| Compound | Symmetry | Method | Effective mass of electrons [m₀] |
|---|---|---|---|
| Sn2BiNaO6 | C2/m, monoclinic | DFT (PBE) | 0.59 |